DFT results

Q: What does hybrid DFT (HSE06) give for K2HgNpO6 (C2/m)?
A: The theoretical direct gap E_g^dir is 1.10 eV.

Q: What does r2SCAN+rVV10 give for C10H14NO5P (P21)?
A: The avg. Bader charge (C) is 0.21 e, the avg. Bader charge (H) is 0.17 e, the avg. Bader charge (P) is 3.62 e, the avg. Bader charge (O) is -1.38 e and the avg. Bader charge (N) is -1.31 e.